DFT results

compound, symmetry, theory, result
Sr₃PdP₄, "Immm, #71", r²SCAN, average Bader volume of Sr 19.8 Å³; average Bader volume of Pd 23.4 Å³; average Bader volume of P 28.5 Å³
BaCaCuS₃, "C2/m, #12", r²SCAN, average Bader volume of Ba 26.6 Å³; average Bader volume of Ca 12.9 Å³; average Bader volume of Cu 13.3 Å³; average Bader volume of S 30.7 Å³
AgMnOTe, P4/nmm, r²SCAN, average Bader volume of Ag 21.7 Å³; average Bader volume of Mn 11.2 Å³; average Bader volume of O 14.3 Å³; average Bader volume of Te 32.3 Å³
K₃FeAs₂, "Ibam, #72", r2SCAN+rVV10, average Bader volume of K 24.3 Å³; average Bader volume of Fe 14.6 Å³; average Bader volume of As 45.1 Å³
ThCN, C2/m, r²SCAN, average Bader volume of Th 19.6 Å³; average Bader volume of C 16.0 Å³; average Bader volume of N 15.2 Å³
RbK₂Mg₃H₉, "R3̄m, #166", r²SCAN, average Bader volume of Rb 25.8 Å³; average Bader volume of K 21.5 Å³; average Bader volume of Mg 5.9 Å³; average Bader volume of H 14.4 Å³
Cs₅V₂Cl₁₂, "P1̄, #2", r2SCAN+U+rVV10, average Bader volume of Cs 38.2 Å³; average Bader volume of V 8.9 Å³; average Bader volume of Cl 32.2 Å³
C₆H₁₀N₄O, "P1̄, #2", r2SCAN+rVV10, average Bader volume of C 9.2 Å³; average Bader volume of H 4.9 Å³; average Bader volume of O 16.2 Å³; average Bader volume of N 17.9 Å³
tungsten(IV) sulfide, "P6̄m2, #187", r2SCAN+rVV10, average Bader volume of W 12.7 Å³; average Bader volume of S 23.4 Å³
Mn₃C₂, "Pnma, #62", r²SCAN, average Bader volume of Mn 8.7 Å³; average Bader volume of C 9.8 Å³
Fe₂CoNiN, "P4/mmm, #123", r²SCAN, average Bader volume of Fe 10.5 Å³; average Bader volume of Co 13.1 Å³; average Bader volume of Ni 10.9 Å³; average Bader volume of N 7.9 Å³
MnCoGe, P-62m, r²SCAN, average Bader volume of Mn 10.8 Å³; average Bader volume of Co 12.5 Å³; average Bader volume of Ge 14.7 Å³
Sc₂AuZn₁₆, "R3m, #160", r²SCAN, average Bader volume of Sc 12.8 Å³; average Bader volume of Au 21.8 Å³; average Bader volume of Zn 14.9 Å³
Ag3AsSe4, P-43m, r2SCAN+rVV10, average Bader volume of Ag 23.5 Å³; average Bader volume of As 19.0 Å³; average Bader volume of Se 29.0 Å³
Sc8Ge3PTe4, R-3m, r²SCAN, average Bader volume of Sc 11.8 Å³; average Bader volume of Ge 31.8 Å³; average Bader volume of P 30.2 Å³; average Bader volume of Te 37.0 Å³
PbAu₂F₈, "I422, #97", r²SCAN, average Bader volume of Pb 20.4 Å³; average Bader volume of Au 17.4 Å³; average Bader volume of F 15.1 Å³